r2SCAN gives an unsupported (100) film with a thickness of 0.23 nm, made of HfN [Fm3̄m, no. 225] (conduction along [011] at 300 K, thickness of 1 atomic plane) (remark: not checked against measurements; magnetic here, unlike the bulk, perhaps spuriously; functionals differ widely on its moments; another spin state competes) a ballistic conductance per width of 1.80 G₀/nm, a ballistic conductance per cross-sectional area of 0.619 ×10¹⁵ S/m², a ratio to the bulk's ballistic conductance per area of 0.536, a ratio to the bulk's conductivity (at the same constant relaxation time) of 0.344 and a share of the ballistic conductance in the majority spin channel of 71 %. rev-vdW-DF2//r2SCAN+rVV10 gives the etch step (*N)2(*NH)SiF + HF(g) + H2O(g) → (*N)(*NH)SiF2 + *NH + H2O(g) (HF breaking the Si-N back bond (to *N), with H2O as the proton's relay) on β-Si3N4(0001) with 6.0 NH2 and 6.0 NH per nm² (1.50 nm² cell) (remark: not checked against measurements) a co-adsorption energy of both molecules before reaction (negative if bound) of -1.29 eV, a reaction energy (from the separated reactants to the separated products) of 0.25 eV, a reaction energy (from the separated reactants to the separated products, at the best site found) of -0.18 eV and a reaction energy (from the separated reactants to the adsorbed products, before desorption) of -0.20 eV. r2SCAN predicts that an O atom (bonded to 1 In and 3 Zn; 2.88 Å from the defect) at an O vacancy holding one H (charge +1; as H on metal; the missing O was bonded to 1 In, 1 Ga and 2 Zn; nearest metals Zn at 1.8 Å, Zn at 1.9 Å, In at 2.2 Å, Ga at 2.3 Å and Zn at 3.4 Å) in non-crystalline In–Ga–Zn oxide with [In]:[Ga]:[Zn] = 2:1:3 (remark: not checked against measurements; a learned potential made the glass; without the cell's charged background, about 0.2 eV higher per unit of positive charge; with the core hole its sign may differ) has an initial-state O 1s binding-energy shift (relative to its element's mean in the defect-free film) of 0.02 eV and an initial-state O 1s binding-energy shift (relative to the same atom without the defect) of 0.18 eV. r2SCAN predicts that Ag at the coincidence interface of Cu(111) with Ta-terminated WC-type TaN(0001) (most stable interstitial site that displaces no host atom, one solute atom per 0.66 nm², matched at 4:3 surface cells, rotated by 30°, TaN strained by -0.6% and -0.6%) (remark: not checked against measurements; an idealized interface, with no sites tried inside the TaN) has a segregation energy from a substitutional site in bulk Cu (negative if bound) of 1.36 eV. r2SCAN on HSE06 geometries predicts that Ru on Ti's site in rutile TiO2 [P42/mnm] (charge +1, spin 3/2, about D2h symmetry) has a net spin on all the O atoms of 0.96 electrons, a net spin on all the Ru atoms of 1.96 electrons and a net spin on all the Ti atoms of 0.08 electrons. HSE06 ΔSCF on r2SCAN+rVV10 geometries gives a surface F atom (bonded to Hf of the adsorbate; accepting an H bond from N; 0.8 Å above the adsorbate-free surface's top heavy atom) beside reacted HfCl4 (turned into Cl4FHf (with F from the slab, on F and Ga)) on GaN(10-10), with one F on each top Ga and one H on each top N (adsorbed at an areal density of 1.01/nm²) (remark: its lab check passed, but had no case like this; other products may be lower) a core-level F 1s binding energy (from the vacuum level of the adsorbate-free surface, calibrated to one measured line) of 690.42 eV. rev-vdW-DF2 predicts that cyclo[CCCHCH(O)CHCH]* + O* → cyclo[CCCHCCH(O)CH]* + OH* on Ir(100) has a C-H distance in the transition state (breaking bond) of 1.58 Å, a H-O distance in the transition state (forming bond) of 1.12 Å, a magnitude of the transition state's imaginary frequency (rigid slab) of 661 cm-1, a net Bader charge on the adsorbate in the transition state of -1.53 e and a zero-point correction to the forward barrier of -0.16 eV. TASK on r2SCAN geometries gives crystalline AlP (F-43m) containing 6.25 Si_Al impurities per hundred Al sites (1.5×10²¹ cm⁻³) (without spin-orbit coupling, periodic arrangement of neutral dopant atoms, undoped bulk r2SCAN cell dimensions) (remark: not checked against measurements) a number of free electrons per dopant of 1. RPBE on r2SCAN geometries predicts that Bi diffusing by the vacancy mechanism in PtAl₂ [Fm3̄m, no. 225] (occupying the Al lattice site, associated with a missing Al atom) (remark: not checked against measurements) has a solute-vacancy binding energy (positive if they attract) of 0.47 eV. r2SCAN predicts that a Zn atom (with a share of the trapped electrons; neighbours O at 1.98, 1.98 and 2.00 Å; nearest metal In at 2.82 Å; 3.89 Å from the defect) at interstitial H (charge -1; as a hydroxyl; nearest metals Zn at 2.4 Å, Zn at 2.7 Å, Zn at 2.7 Å, In at 2.8 Å and In at 2.9 Å) in amorphous ternary oxide containing indium and zinc in a mole ratio of 1 to 3 (remark: not checked against measurements; a learned potential made the glass; it may ionize in a larger cell; metals trap two of the electrons, and in HSE06 such forms are almost never as stable as charge +1; includes a lasting rearrangement of the glass; without the cell's charged background, about 0.2 eV higher per unit of positive charge; with the core hole its sign may differ) has an initial-state Zn 1s binding-energy shift (relative to its element's mean in the defect-free film) of 0.55 eV and an initial-state Zn 1s binding-energy shift (relative to the same atom without the defect) of 0.83 eV. rev-vdW-DF2 gives hydrogen diffusion in the Ru lattice (remark: the same calculation in r2SCAN missed its lab check) an activation energy including any defect formation of 0.50 eV. r2SCAN on HSE06 geometries predicts that Ti on Hf's site next to interstitial O in HfO2 [Pca21] (charge +1, spin 1/2, about C1 symmetry, nucleus: Hf with 7 O at 2.03 to 2.25 Å, 4.61 Å from the atom with the most spin) (remark: this charge is never the stable one; the electron may be partly the host's own) has a net spin on the atom (in its Voronoi cell) of 0.001 electrons.